clean W(110), inhibitor layer of 3-hexyne (bound by hexyne → C6H9* + ½ H2), 1.48 nm² periodic slab model by r2SCAN+rVV10 (remark: this method missed its lab check on layers' densities and losses) → saturated surface coverage, with filling stopped when sites run out or the energy gain per further molecule is more than 2.0 eV below that of the first 3.4 molecules per nm²
thermal ALD of RhSi on Si-terminated MnP-type RhSi(011) (axes b < a < c) from Rh(CH2CHCH2)3, then SiH4, then H2, doses: 10 Pa for 2 s then 100 Pa for 10 s then 100 Pa for 10 s, with 5 s purges by a mean-field microkinetic model on rev-vdW-DF2 (worse than guessing on published processes) (remark: this model missed its lab check; depends on steps whose barriers are unknown; growth from the precursor alone may be false; the precursor already loosens a ligand as it lands; the model has no sink for the precursor's carbon, so any that stays limits growth; no sign that the precursor is stable; the precursor may go on decomposing, so the real window may end far lower; the film may be impure) → ALD process window, max. temperature (50–400 °C scanned) 300 °C
an interstitial H2 molecule in amorphous In-Zn oxide (In:Zn = 1:5), mean over sites beside voids by HISS (remark: a learned potential made the glass; not checked against measurements) → smallest single-jump activation barrier for converting H2 into one metal-coordinated H and one OH (q = 0) 0.48 eV, lowest activation barrier ΔE‡ for single-step H2 migration (charge 0) 0.70 eV
the reaction CH3NCH2* → CH3NCH* + H* on Mo(111) by harmonic transition-state theory on r2SCAN+rVV10//rev-vdW-DF2 (remark: the same calculation in rev-vdW-DF2 missed its lab check on barriers) → log10 of the forward rate coefficient in s⁻¹ at 200 °C 9.0, log10 of the forward rate coefficient in s⁻¹ at 300 °C 9.8, log10 of the forward rate coefficient in s⁻¹ at 400 °C 10.3, log₁₀(k_−1/s⁻¹), reverse step, per site with θ = 1 for each reacting adsorbate, T = 300 °C 6.0, reactive sticking coefficient at 300 °C (log10) 0.0
amorphous InGaO_x (In/Ga = 1/1), O atom (neighbours Ga at 1.84 Å (which has 4 O), Ga at 1.88 Å (4 O), In at 2.08 Å (5 O); 3.06 Å from the defect) at interstitial H (charge -1; as H on metal; nearest metals In at 1.7 Å, In at 2.0 Å, Ga at 3.2 Å, Ga at 3.5 Å and In at 3.5 Å) by LAK on r2SCAN geometries (remark: such values missed their lab check; a learned potential made the glass; usually not the lowest form at this charge; includes a lasting rearrangement of the glass) → electric quadrupole coupling constant C_Q of the O-17 nucleus 5.34 MHz, EFG asymmetry parameter η 0.32
amorphous InGaZnO4, In atom (bonded to 6 O; 3.71 Å from the defect) at an O vacancy holding one H (charge +1; as H on metal; the missing O was bonded to 3 In and 1 Zn; nearest metals Zn at 2.1 Å, In at 2.1 Å, In at 2.6 Å, In at 2.8 Å and Ga at 3.0 Å) by HSE06 on r2SCAN geometries (remark: such values missed their lab check, which had only other elements; a learned potential made the glass; the structure isn't a minimum in HSE06) → indium-115 quadrupolar coupling C_Q 262 MHz
the gas-phase abstraction Cu(iPr-amd) + Cl → Cu(CH3CH(CH2)NC(CH3)NCH(CH3)CH3) + HCl, iPr-amd: N,N'-diisopropylacetamidinate by ωB97X-D3(BJ) → S(products) − S(reactants) at 298 K and 1 bar 10.9 J/(mol K), zero-point vibrational energy contribution to the heat of reaction -15.3 kJ/mol
gas-phase ion-pair formation e⁻ + InMe3(OH2) → InMe2(OH2)⁺ + CH3⁻ + e⁻ by B2GP-PLYP-D3(BJ)//ωB97X-D3(BJ) (remark: not checked against measurements) → thermodynamic threshold energy at 0 K 7.88 eV